{"formula": "CH4 dissociation to CH3 + H on Ru(0001) with 6.9 preadsorbed CH3 per nm²", "case": "surface cell area 1.02 nm²", "xc": "RPBE//rev-vdW-DF2", "reverse activation barrier from the separately adsorbed products [eV]": 0.49, "ETS relative to the gas-phase reactant [eV]": 1.36, "ΔETS relative to the clean surface (gas-phase reference for both) [eV]": 0.29}
{"formula": "monoclinic ZrO2", "case": "As substitutional on O (As_O), charge 0, spin 1/2, on the O site with 3 Zr at a mean 2.09 Å, about C1 symmetry, nucleus: Zr with 6 O at 2.03 to 2.27 Å and 1 As at 2.83 Å, 2.83 Å from the atom with the most spin", "xc": "DD-PBE0 on HSE06 geometries", "remark": "this charge is never the stable one", "quadrupolar coupling constant of ⁹¹Zr [MHz]": -35.3, "Voronoi atomic spin population ρ [electrons]": 0.046}
{"formula": "gas-phase reaction AsH2(NCO) → AsH2 + NCO", "xc": "a collision-limit estimate on PBE0-D3(BJ)", "remark": "not checked against measurements", "log10 of the upper-bound first-order rate constant (s⁻¹) in the high-pressure limit at 200 °C": -16.4, "log10 of the upper-bound first-order rate constant (s⁻¹) in the high-pressure limit at 300 °C": -10.5, "log10 of the upper-bound first-order rate constant (s⁻¹) in the high-pressure limit at 400 °C": -6.3}
{"formula": "orthorhombic ZrAl", "sg": "Cmcm", "case": "0.2 at.% Al-rich", "xc": "RPBE + dilute-defect thermodynamics", "remark": "the same calculation in r2SCAN missed its lab check on diffusion in compounds", "Q_eff for Zr vacancy-mediated diffusion, ∥ b, 300 °C (E_f + Em) [eV]": 4.14, "Ea^eff (Al_i, b axis, 300 °C), formation + migration [eV]": 3.43, "Ea^eff (Zr_i, b axis, 300 °C), formation + migration [eV]": 5.18}
{"formula": "In-site-doped In2O3 (Ia-3) with [Ta]/([Ta] + [In]) = 3.12% (9.5×10²⁰ cm⁻³)", "case": "neutral dopants periodically arranged on sites of symmetry 2 with 6-fold oxygen coordination, undoped lattice constants from r2SCAN, SOC omitted", "xc": "TASK on r2SCAN geometries", "remark": "not checked against measurements; another form is close in energy, and other methods may prefer it", "ΔE_VBM (doped minus undoped, host cores aligned) [eV]": -0.082, "band-unfolding weight of the VBM state [%]": 89, "atom-projected weight of Ta at the valence band edge EV [%]": 0.0, "host-core-aligned shift of the conduction band minimum (CBM) with doping [eV]": -0.086, "Bloch spectral weight of the CB edge [%]": 99, "Ta character of the CBM [%]": 0.8}
{"formula": "bimolecular gas-phase exchange MoCl4 + SiH2I2 → MoCl3I + SiH2ClI", "xc": "ωB97M-V//ωB97X-D3(BJ)", "Eckart transmission coefficient for the highest-energy transition state at 100 °C": 1, "Eckart transmission coefficient for the highest-energy transition state at 200 °C": 1, "Eckart transmission coefficient for the highest-energy transition state at 300 °C": 1, "Eckart transmission coefficient for the highest-energy transition state at 400 °C": 1}
{"formula": "indium gallium oxide (amorphous, 1 In per 1 Ga)", "case": "O atom (bonded to 1 In and 2 Ga; 2.92 Å from the defect) at interstitial H (charge -1; as a hydroxyl; nearest metals Ga at 2.4 Å, In at 2.6 Å, Ga at 2.9 Å, Ga at 3.0 Å and Ga at 3.1 Å)", "xc": "r2SCAN meta-GGA", "remark": "such values missed their lab check; a learned potential made the glass; metals trap two of the electrons, and in HSE06 such forms are almost never as stable as charge +1; includes a lasting rearrangement of the glass", "oxygen-17 quadrupolar coupling C_Q [MHz]": 5.74, "EFG asymmetry parameter η": 0.46}
{"formula": "the first intermediate in the aqueous cleavage of the Ge-O bond of GeCl2(OH)-OGeH3 (a cluster model of GeO2) by F⁻", "case": "3 further explicit waters, etchant at 1 mol/L, associative path; at this point: adduct", "xc": "B3LYP-D4/C-PCM", "Ge–O(leaving group) distance [angstrom]": 1.784, "germanium–fluorine distance in the new bond [angstrom]": 1.870, "angle between the newly formed bond and the leaving-group bond [degrees]": 91}
{"formula": "wurtzite Al0.67Sc0.33N co-doped with Zn (2.08% of cation sites) and Si (2.08% of cation sites)", "case": "fully relaxed, single Al30Sc16SiZnN48 SQS, single domain", "xc": "DFT (PBEsol)", "remark": "the same calculation in r2SCAN+rVV10 missed its lab check", "piezoelectric strain constant d33 [pm/V]": 29.0, "piezoelectric strain constant d31 [pm/V]": -10.4, "piezoelectric strain constant d15 [pm/V]": -2.7, "substrate-clamped piezoelectric response d33,f along c [pm/V]": 14.40}
{"formula": "amorphous InGaZnO4", "case": "O atom (bonded to 1 In, 1 Ga and 1 Zn; 3.03 Å from the defect) at an O vacancy (charge 0; the missing O was bonded to 2 In and 1 Zn; nearest metals In at 1.7 Å, In at 2.0 Å, Zn at 2.6 Å, Ga at 3.4 Å and Ga at 3.7 Å)", "xc": "LAK on r2SCAN geometries", "remark": "such values missed their lab check; a learned potential made the glass", "oxygen-17 quadrupolar coupling C_Q [MHz]": 4.72}
{"formula": "amorphous In-Ga-Zn oxide (In:Ga:Zn = 3:2:1)", "case": "O atom (bonded to 3 In and 1 Zn; 2.74 Å from the defect) at interstitial H (charge -1; as a hydroxyl; nearest metals Ga at 2.4 Å, Zn at 2.6 Å, In at 2.7 Å, Ga at 2.8 Å and In at 2.9 Å)", "xc": "r2SCAN meta-GGA", "remark": "not checked against measurements; a learned potential made the glass; it may ionize in a larger cell; metals trap two of the electrons, and in HSE06 such forms are almost never as stable as charge +1; without the cell's charged background, about 0.2 eV higher per unit of positive charge; with the core hole its sign may differ", "O 1s binding energy shift in the initial-state approximation, relative to the O mean in the pristine film [eV]": 0.36, "initial-state O 1s core-level shift (CLS) from the same atom's binding energy in the pristine structure [eV]": 0.17}
{"formula": "lattice diffusion of H in Rh", "xc": "RPBE", "remark": "the same calculation in r2SCAN missed its lab check", "total activation energy for diffusion [eV]": 0.37}
{"formula": "amorphous multicomponent oxide with In, Ga and Zn cations in a mole ratio of 2:1:2", "case": "Zn atom (bonded to 4 O; 3.35 Å from the defect) at an O vacancy (charge 0; the missing O was bonded to 1 In, 1 Ga and 1 Zn; nearest metals Ga at 1.5 Å, Zn at 1.6 Å, In at 2.2 Å, Zn at 3.3 Å and Zn at 3.4 Å)", "xc": "LAK on r2SCAN geometries", "remark": "such values missed their lab check; a learned potential made the glass", "QCC C_Q for Zn-67 [MHz]": -40.8}
{"formula": "Ru(0001) (clean) vs. a-HfO2 (6.7 OH nm⁻²)", "case": "initial uptake of (cyclopentadienyl)tris(dimethylamido)hafnium after the inhibitor C6H6 (100 Pa; a layer with a one-molecule gap in each cell wherever it stays), precursor pressure at the surface 10 Pa", "xc": "transition-state theory on optB88-vdW//r2SCAN+rVV10 (no better than guessing on published processes)", "remark": "r2SCAN+rVV10 missed its lab check on sticking probabilities; first steps on ideal surfaces, not a film's selectivity; one patch of a glass that a learned potential made; this approach missed its lab check on selectivity; uptake on Ru(0001) is rough", "base-10 logarithm of the uptake rate on Ru(0001) relative to HfO2 at 150 °C": -1.5}
{"formula": "gaseous TiCl3(SMe)⁻", "case": "doublet, anion of: trichloro(methanethiolato)titanium", "xc": "ωB97X-D3(BJ)", "Ti(center)–Cl(ligand) distance [angstrom]": 2.290, "Ti–S distance [angstrom]": 2.307, "smallest ∠(Cl–Ti–Cl) [degrees]": 111, "largest Cl–Ti–Cl bond angle [degrees]": 115, "θ_min(Cl–Ti–S) [degrees]": 106, "largest Cl–Ti–S bond angle [degrees]": 109}
{"formula": "iridium (111) surface, bare before adsorption, with 3.9 × 10¹⁴ Br atoms/cm² adsorbed", "case": "removal of one surface atom as IrBr3(g), 0.76 nm² surface cell", "xc": "rev-vdW-DF2//r2SCAN+rVV10", "remark": "not checked against measurements; an upper bound", "removal energy at the easiest site found, with any ligands taken from the surface [eV]": 8.20}
{"formula": "B3 AlP", "case": "Cu in an interstitial position (Cu_i), charge state +1, free-carrier scattering neglected, defect concentration 1 × 10²⁰ cm⁻³", "xc": "PBEsol (partly with r2SCAN force constants) + T-matrix and Boltzmann transport", "remark": "the same calculation in r2SCAN missed its lab check on dopants that give free carriers; the defect's scattering is probably a little low", "relative reduction in κph (300 K) [%]": 53, "extra thermal resistivity at T = 300 K [m K/kW]": 14}
{"formula": "GaN", "case": "Fe in an interstitial position (Fe_i), lowest-energy configuration for each charge state", "xc": "HSEsol", "remark": "not checked against measurements", "relaxation volume for q = +1, EF at the VBM [Å3]": 10.9, "defect relaxation volume in charge state +1 at EF = E_CBM [Å3]": 16.8, "strain derivative of the defect formation energy, dE_f/dε, for biaxial tension in the (001) plane, q = +1, EF at the VBM [meV/%]": -282, "dE^f/dε under [100] uniaxial tension, charge state +1, EF = EV [meV/%]": -94}
{"formula": "the gas-phase dissociation RhMe(CO)⁺ → Rh(CO)⁺ + CH3", "xc": "ωB97M-V//ωB97X-D3(BJ)", "remark": "not checked against measurements; unsure, as CCSD(T) disagrees", "ΔE_diss(0 K) [eV]": 2.15}
{"formula": "4-atom Ni cluster on θ-TaN(0001) with a full layer of NH in the sites of the next N", "case": "most stable structure located, not reacted with the substrate", "xc": "RPBE", "remark": "the same calculation in r2SCAN+rVV10 missed its lab check; a much lower form may have been missed; rests on an intact structure that is metastable against reacting with the surface; an idealized termination", "ΔE for detaching one adatom to infinite separation on the surface [eV]": 1.00}
{"formula": "aqueous conversion of [In(C6H4O2)(OH)(H2O)3] (octahedral, singlet, ligand bound by 2 phenolic O) to [In(C6H4O2)(OH)(H2O)2] (trigonal bipyramidal, singlet, ligand bound by 2 phenolic O)", "case": "balanced by liquid water; ligand, in any protonation state: catecholate", "xc": "r2SCAN-D4/SMD//B3LYP-D4 with no outer waters", "remark": "not checked against measurements", "Gibbs energy change under standard-state conditions at 25 °C [kJ mol⁻¹]": 17.9}
{"formula": "polar orthorhombic ZrO2 (space group 29) with a cation-site Si fraction of 3.12%", "case": "0 GPa, Zr31SiO64 quasirandom supercell, single configuration", "xc": "r2SCAN meta-GGA", "direction-averaged clamped-strain static permittivity": 26.8, "εaa(0) at fixed strain, a being the long axis": 21.4, "εb at fixed strain (static)": 29.1, "low-frequency dielectric constant along [001], the polar axis, at constant strain": 29.7}
{"formula": "gas-phase ion-pair formation e⁻ + GaF3(PMe3) → GaF2(PMe3)⁺ + F⁻ + e⁻", "xc": "r2SCAN-D4//ωB97X-D3(BJ)", "remark": "not checked against measurements", "thermochemical onset at 0 K [eV]": 8.49}
{"formula": "gas-phase reaction Cu(dmap) + H2O → Cu(OH) + Hdmap", "case": "dmap: 1-dimethylamino-2-propoxo", "xc": "PBE0-D3(BJ)", "modulus of the imaginary harmonic frequency of the transition structure [cm-1]": 73, "O-H distance of the breaking bond at the TS [angstrom]": 1.044, "Cu-O distance of the breaking bond at the TS [angstrom]": 2.150, "forming O-H bond length in the transition state [angstrom]": 1.502, "forming Cu-O bond length in the transition state [angstrom]": 1.978}
{"formula": "gaseous TaCl(OH)⁻", "case": "triplet, anion of: chloro(hydroxo)tantalum", "xc": "ωB97M-V//ωB97X-D3(BJ)", "remark": "the singlet is spin-contaminated, so the true gap is probably about twice this; a ground state's spin is unsure", "electronic energy of the singlet state with respect to the triplet state [eV]": 0.32}
{"formula": "monoclinic ScAl7N8", "sg": "Cm", "case": "Ta in an interstitial position (Ta_i), atomically ordered alloy, each species in equilibrium with its pure elemental phase", "xc": "HSE06 hybrid DFT", "remark": "a lower state may be missing; a hybrid suits this metal reservoir poorly; not checked against measurements", "formation energy with the Fermi level at midgap [eV]": 7.21, "energetically most favorable charge state, Fermi level halfway between VBM and CBM [e]": 3, "charge-state +4 formation energy (EF at the VB maximum) [eV]": -2.71, "charge-state +3 formation energy (EF at the VB maximum) [eV]": -0.86, "charge-state +2 formation energy (EF at the VB maximum) [eV]": 1.97, "charge-state +1 formation energy (EF at the VB maximum) [eV]": 5.42}
{"formula": "P21/c monoclinic ZrO2 with 6.25% Gd and 6.25% Ga cation-site substitution and 3.12% compensating O-site vacancies", "case": "0 GPa, Zr28Gd2Ga2O62 quasirandom supercell, single configuration", "xc": "HSE06 hybrid DFT", "remark": "not checked against measurements", "pseudocubic short-axis length [angstrom]": 5.164, "intermediate axis length of the pseudocubic unit cell [angstrom]": 5.193, "longest pseudocubic lattice parameter [angstrom]": 5.332}
{"formula": "the reaction Ti(cyclo[CCHCHCHCHCH])(C6H6)* → Ti(C6H6)* + cyclo[CCHCHCHCHCH]* on N/Ti-terminated TiN(100)", "xc": "rev-vdW-DF2", "remark": "this method missed its lab check", "energy barrier for the surface reaction from the adsorbed initial state [eV]": 1.35}
{"formula": "single gas-phase pair of neutral K and Cr atoms", "case": "energies in the center-of-mass system, collision at zero impact parameter, lowest state found", "xc": "scalar-relativistic Hartree-Fock", "remark": "not checked against measurements", "minimum interatomic separation R_min in a collision at 1 eV [angstrom]": 2.513, "minimum interatomic separation R_min in a collision at 3 eV [angstrom]": 2.047, "minimum interatomic separation R_min in a collision at 10 eV [angstrom]": 1.617, "minimum interatomic separation R_min in a collision at 30 eV [angstrom]": 1.285, "minimum interatomic separation R_min in a collision at 100 eV [angstrom]": 0.951, "minimum interatomic separation R_min in a collision at 300 eV [angstrom]": 0.708}
{"formula": "the aqueous cleavage of the Si-Si bond of Si(OH)3-SiH2OH (a cluster model of silicon) by HF", "case": "3 further explicit waters, etchant at 1 mol/L, associative path", "xc": "r2SCAN-D4/SMD//B3LYP-D4", "remark": "this method missed its lab check", "G(reactant complex) − G(separated reactants) at 25 °C [kJ mol⁻¹]": 7.8, "Gibbs free energy of the first transition state (Si-F bond formation and H transfer) relative to the separated reactants at 25 °C [kJ mol⁻¹]": 45.3, "G(first intermediate, adduct) − G(separated reactants) at 25 °C [kJ mol⁻¹]": 23.4, "free energy of the second transition state (Si–Si bond breaking) with respect to the isolated reactants at 25 °C [kJ mol⁻¹]": 75.8, "G_rel of intermediate 2 after bond scission and attachment of a new group to the center (25 °C, reference: separated reactants) [kJ mol⁻¹]": 43.6, "Gibbs free energy of TS3 (2 H transfers) relative to the separated reactants at 25 °C [kJ mol⁻¹]": 43.3}
{"formula": "Al self-interstitial diffusion along a grain boundary in CsCl-type NiAl (Σ3 symmetric tilt, plane (112), axis [1-10])", "xc": "r2SCAN meta-GGA", "remark": "not checked against measurements", "ΔEm ([1-10]) [eV]": 0.99}
{"formula": "the gas-phase ion-pair formation e⁻ + IrCp(CO)(PF3) → IrCp(CO)⁺ + PF3⁻ + e⁻", "xc": "ωB97M-V//ωB97X-D3(BJ)", "remark": "not checked against measurements", "thermochemical onset at 0 K [eV]": 10.15}